HCl* → Cl* + H* on O-precovered Mo(110) (10.7 O/nm²), 1.12 nm² cell
functional: r²SCAN+rVV10//rev-vdW-DF2
remark: the same calculation in rev-vdW-DF2 missed its lab check on clean surfaces' barriers; the layer has a lower arrangement that the search missed; any barrier to entering the layer is left out; the saddle is mainly another motion than the bond's breaking
ETS − E(gas-phase reactant): -0.22 eV